Simulation summary

The (0 0 1) face of monoclinic germania (GeO₂) (C2/m) (10.6 Å thick film) was studied in GGA-PBEsol, where its calculated band gap equals 2.55 eV. Experimentally, bulk GeO2 (amorphous) has an optical gap of 5.6 eV (absorption edge, fused glass).
Within HSE, trirutile MgBi₂O₆ is found to have a calculated band gap of 1.21 eV. Measurements on it find an optical gap of 1.61 eV (diffuse reflectance).